Simulation summary

PBEsol+DMFT gives the (100) surface of IrRhCo2 (I-4m2) (5.4 Å film) a largest persistent d-electron local moment in the paramagnet of 1.351 μB, a largest instantaneous d-shell magnetic moment of 1.834 μB and an effective mass enhancement of 2.633.

PBEsol+DMFT gives AlMnTlF6 (P312, trigonal) a largest persistent d-electron local moment in the paramagnet of 4.918 μB and a largest instantaneous d-shell magnetic moment of 4.926 μB.

PBEsol+DMFT predicts that MnSe (P4/nmm) has a largest persistent d-electron local moment in the paramagnet of 4.744 μB and a largest instantaneous d-shell magnetic moment of 4.771 μB.

PBEsol+DMFT predicts that the (100) surface of Pt4NiGa (Cmmm) (7.8 Å film) has a largest persistent d-electron local moment in the paramagnet of 0.632 μB, a largest instantaneous d-shell magnetic moment of 1.066 μB and an effective mass enhancement of 1.567.

PBEsol+DMFT gives CoSi4 (I4/mmm) a largest persistent d-electron local moment in the paramagnet of 0.037 μB and a largest instantaneous d-shell magnetic moment of 1.279 μB.

PBEsol+DMFT gives TiYO3 (R3c, rhombohedral) a largest persistent d-electron local moment in the paramagnet of 0.741 μB, a largest instantaneous d-shell magnetic moment of 1.348 μB and an effective mass enhancement of 2.770.

PBEsol+DMFT predicts that a neutral Ti antisite on the Co site (6-fold site) in inverse spinel TiCo2O4 (Imma, orthorhombic) (simulation box of 28 atoms) (remark: not the ground state) has a largest persistent d-electron local moment in the paramagnet of 2.872 μB and a largest instantaneous d-shell magnetic moment of 2.904 μB.

PBEsol+DMFT gives the (110) surface of Ni2CuSb (Fm-3m) (6.3 Å film) a largest persistent d-electron local moment in the paramagnet of 0.083 μB, a largest instantaneous d-shell magnetic moment of 0.947 μB and an effective mass enhancement of 1.360.

PBEsol+DMFT gives CsVS3 (P-1) a largest persistent d-electron local moment in the paramagnet of 0.596 μB and a largest instantaneous d-shell magnetic moment of 1.841 μB.

PBEsol+DMFT gives Al incorporated on the Si sublattice in Ni3Mn2Si (P63/mmc, hexagonal) (on 1 of 6 sublattice sites) a largest persistent d-electron local moment in the paramagnet of 3.523 μB and a largest instantaneous d-shell magnetic moment of 3.684 μB.

PBEsol+DMFT predicts that an isolated sheet of CuNiC4N4 has a largest persistent d-electron local moment in the paramagnet of 0.666 μB and a largest instantaneous d-shell magnetic moment of 0.854 μB.

PBEsol+DMFT gives CoNaF3 (Cmcm, orthorhombic) a largest persistent d-electron local moment in the paramagnet of 2.928 μB and a largest instantaneous d-shell magnetic moment of 2.940 μB.